cubic tantalum carbide in Fm-3m, #225, Iᵢ center, most stable configuration, I on the site of a displaced C atom, 6 Ta and 12 C neighboring I, host C left off lattice positions, I from HI with H₂ evolution by PBEsol on rescaled r²SCAN geometries (remark: not checked against measurements; the small cell strains the interstitial, raising its energy) → heat of solution without zero-point correction 13.87 eV, solution energy with zero-point vibrational energy (ZPVE) evaluated at the r2SCAN level 13.90 eV
(2×2)-O/Ir(111), 0.25 ML in fcc hollow sites, band of the antisymmetric C-H stretch of CH2 bonded to C and Ir (one mode per cell) at the reacting site after the step Pt(MeCp)Me3 → C9H15Pt* + H* (Pt(MeCp)Me3 dissociates at a C-H bond of the ring's methyl), supercell cross-section 1.0 nm² by DFT-PBEsol (remark: not checked against measurements; the product may have lower forms) → infrared band strength per cell for out-of-plane polarisation 0.2 km/mol
splitting of chemisorbed CHNH₂ into adsorbed CHNH and a hydrogen adatom on Al-terminated NiAl(100) by rev-vdW-DF2 → nitrogen-hydrogen distance in the activated complex (bond being broken) 1.49 Å, ν‡ (magnitude of the imaginary frequency, fixed slab) 1236 cm^-1, net charge on the adsorbate at the saddle point (Bader partitioning) -2.02 e, E_ZPE(TS) − E_ZPE(IS) -0.21 eV
In-Ga-Zn oxide (amorphous, 4:1:1 metal atomic ratio), In atom (bonded to 6 O at 2.07 to 2.41 Å), quenched structure 6, no defects by HSE06 on r²SCAN geometries (remark: such values missed their lab check, which had only other elements; a learned potential made the glass; the sign means little, as η is near 1) → C_Q (e²qQ/h) of ¹¹⁵In -271 MHz
alpha-Al2O3 in R-3c, Mg on Al's site, net spin 2 μB at charge +1 and 1 μB at charge 0 by DD-r²SCAN (remark: from an extrapolated curve; such barriers missed their lab check, and real ones can be far lower) → Eb,p (classical, CC diagram, q = 0 before capture) 0.02 eV, Marcus barrier for hole capture in charge state 0 0.03 eV
bond-breaking step that turns adsorbed CH₃N(CH₃)CH₂CH into adsorbed CH₃N(CH₃)CHCH plus hydrogen adatom on Co/Si-terminated CoSi₂(110) by optB88-vdW//rev-vdW-DF2 (remark: not checked against measurements) → ΔE of reaction with adsorbates at infinite separation 0.25 eV
aminated monoclinic HfO₂(001) with 3.8 bridging NH₂ and 3.8 bridging OH per square nanometre, band of the twist of NH2 bonded to two Hf (mixed with the wag of NH2 bonded to two Hf; one mode per cell) at the reacting site before the step N-H* + SiMe3(NMe2) → N-SiMe3* + HNMe2, supercell cross-section 1.1 nm² by r²SCAN+rVV10 (remark: such values missed their lab check in r2SCAN+rVV10; less sure, as it couples to atoms that were held) → harmonic wavenumber 689 cm^-1, harmonic frequency of the deuterated isotopologue (D replacing H) 498 cm^-1
Si0.5Ge0.5(100)-(2×1), with one F on each dimer atom, etch step F2(g) → F (on a further Ge and a further Si) + F (on the site's neighbour Si), with the surface's Ge-Si parted (the first reaction of F2 near the Ge-Si dimer bond of (*Ge)(*Si)(*SiF)GeF), at a site with one Ge that starts bonded to F at 1.75, Si at 2.40, Si at 2.47 and Ge at 2.44 Å, 1.22 nm² cell by RPBE//r²SCAN+rVV10 (remark: r2SCAN+rVV10 missed its lab check on barriers; another bond may react more easily; one random arrangement of the alloy; the saddle may be that of another motion) → activation energy from the adsorbed state -0.06 eV, E(TS) − E(separated reactants) 0.13 eV, reverse activation barrier 5.89 eV, overall reaction barrier, taken as the greatest climb from any state to one after it 0.19 eV
reactant complex (RC) of the protolysis In(OH)Cl₂(g) + H₂O(g) → In(OH)₂Cl(g) + HCl(g), spin singlet by PBE0-D3(BJ)//ωB97X-D3(BJ) (remark: not checked against measurements) → relative enthalpy ΔH at 298 K (isolated reactants taken as zero) -73.3 kJ/mol
activated complex for hydrogen diffusion into the silicon-terminated (021) face of ZrSi₂, axes c < a < b, 1.6 H atoms/nm², between its most stable site up to 2.58 Å deep and that 2.58 to 5.16 Å deep by rev-vdW-DF2 → lower of the two H vibrational frequencies perpendicular to the path (host atoms fixed) 961 cm^-1, upper transverse-mode frequency of hydrogen in the rigid-lattice approximation 1463 cm^-1
amorphous In-Zn oxide (In:Zn = 1:5), Zn atom (bonded to 4 O; 3.78 Å from the defect) at an O vacancy (charge +2; the missing O was bonded to 1 In and 3 Zn; nearest metals Zn at 2.0 Å, Zn at 2.2 Å, Zn at 2.5 Å, In at 2.6 Å and In at 3.3 Å) by DFT-r2SCAN (remark: not checked against measurements; a learned potential made the glass; without the cell's charged background, about 0.2 eV higher per unit of positive charge; with the core hole its sign may differ) → initial-state Zn 1s core-level shift (CLS) from the mean Zn binding energy in the defect-free film 0.08 eV, ΔEB(Zn 1s, initial state) with respect to the same site in the defect-free cell 0.06 eV
non-crystalline Ga-Zn oxide of metal composition Ga:Zn = 1:2, Zn atom (bonded to 4 O; 3.43 Å from the defect) at an O vacancy (charge 0; the missing O was bonded to 1 Ga and 3 Zn; nearest metals Ga at 1.4 Å, Zn at 1.6 Å, Zn at 2.2 Å, Zn at 2.3 Å and Zn at 3.2 Å) by DFT-r2SCAN (remark: not checked against measurements; a learned potential made the glass; with the core hole its sign may differ) → initial-state Zn 1s core-level shift (CLS) from the mean Zn binding energy in the defect-free film 0.68 eV, ΔEB(Zn 1s, initial state) with respect to the same site in the defect-free cell 0.03 eV